{"compound": "aminated monoclinic HfO2(001), with 3.8 bridging NH2 and 3.8 bridging OH per nm², then modified (added HCl: 0.9 per nm²)", "system": "recoil ejection of Cl from the surface, kick along the outward normal to the Cl atom, which has 1 Cl-Hf bond to the surface and lies 0.25 Å below the highest atom, 1.06 nm² cell at 0 K", "method": "r2SCAN", "length of the Cl-Hf bond anchoring it to the surface prior to recoil [angstrom]": 2.58, "pre-recoil Bader charge Q_B of the Cl that receives the kick [e]": -0.75, "mean Bader charge on the bonded Hf neighbors before the kick [e]": 2.60}